Formula, Case, Functional, Remark, Result
"thermal ALD of MoSi2 on Si-terminated hexagonal MoSi2(10-11) from MoBr4, then SiHCl3, then H2", "doses: 10 Pa for 2 s then 100 Pa for 10 s then 100 Pa for 10 s, with 5 s purges", a mean-field microkinetic model on optB88-vdW//rev-vdW-DF2 (worse than guessing on published processes), "this model missed its lab check; growth from the precursor alone may be false; some by-products' volatility is assumed; saturation is unsure, as dense layers rebuild the surface; self-limited growth, off the film's composition", net Mo growth per cycle (300 °C) 0.76 atoms/nm²; net Si growth per cycle (300 °C) 0.083 atoms/nm²; net Mo growth per cycle (400 °C) 3.0 atoms/nm²; net Si growth per cycle (400 °C) 0.42 atoms/nm²
"thermal ALD of Mo5Si3 on Si-terminated Mo5Si3(110) from MoO2Br2, then SiH2Cl2", "doses: 10 Pa for 2 s then 100 Pa for 10 s, with 5 s purges", a mean-field microkinetic model on r2SCAN+rVV10//rev-vdW-DF2 (worse than guessing on published processes), "this model missed its lab check; some by-products' volatility is assumed; saturation is unsure, as dense layers rebuild the surface; no growth of Mo5Si3, with solid SiO2 favoured; that may be false, as this functional puts deposition too far uphill", net Mo growth per cycle (100 °C) 0.00 atoms/nm²; net Si growth per cycle (100 °C) 0.00 atoms/nm²; net Mo growth per cycle (300 °C) 0.00 atoms/nm²; net Si growth per cycle (300 °C) 0.00 atoms/nm²; net Mo growth per cycle (400 °C) 0.00 atoms/nm²; net Si growth per cycle (400 °C) 0.00 atoms/nm²
"thermal ALD of Mo on Mo(110) from Mo(PhMe)2, then O2, then CH3OH", "doses: 10 Pa for 2 s then 100 Pa for 10 s then 100 Pa for 10 s, with 5 s purges", a mean-field microkinetic model on optB88-vdW//rev-vdW-DF2 (worse than guessing on published processes), "this model missed its lab check; depends on steps whose barriers are unknown; the model has no sink for the precursor's carbon, so any that stays limits growth; saturation is unsure, as dense layers rebuild the surface; no growth of Mo; that may be false, as this functional puts deposition too far uphill", net Mo growth per cycle (400 °C) 0.14 atoms/nm²
"thermal ALD of Mo2N on Mo/N-terminated β-Mo2N(001) from Mo(CO)6, then NH3, then H2", "doses: 10 Pa for 2 s then 100 Pa for 10 s then 100 Pa for 10 s, with 5 s purges", a mean-field microkinetic model on r2SCAN+rVV10//rev-vdW-DF2 (worse than guessing on published processes), "this model missed its lab check; the model lacks some of a nitride's states, so a lack of growth may be false; growth from the precursor alone may be false; the model has no sink for the precursor's carbon, so any that stays limits growth; saturation is unsure, as dense layers rebuild the surface; no growth of Mo2N; that may be false, as this functional puts deposition too far uphill", net Mo growth per cycle (100 °C) 0.00 atoms/nm²; net N growth per cycle (100 °C) 0.00 atoms/nm²; net Mo growth per cycle (200 °C) 0.00 atoms/nm²; net N growth per cycle (200 °C) 0.00 atoms/nm²